monoclinic NbTiSi4 (C2/m, No. 12), biaxial ε_∥ = +1.5%, (001) plane | r2SCAN | lattice constant a: 14.01 Å | unit cell dimension b: 3.582 Å | length of lattice vector c: 7.108 Å | density: 4.713 g/cm^3 | average nearest-neighbor distance ⟨d_NN⟩: 2.499 Å | shortest Si nearest-neighbour distance: 2.355 Å